Calculated properties

a-InGaZnO$_4$ (low density, 4.75 g/cc), O atom (bonded to 2 Ga and 1 Zn; 3.91 Å from the defect) at interstitial H (charge -1; as a hydroxyl; nearest metals Ga at 2.4 Å, Ga at 2.5 Å, Zn at 2.5 Å, Zn at 3.2 Å and In at 3.4 Å) by LAK on r2SCAN geometries (remark: such values missed their lab check; a learned potential made the glass; metals trap two of the electrons, and in HSE06 such forms are almost never as stable as charge +1; includes a lasting rearrangement of the glass) -> C_Q(¹⁷O) 3.72 MHz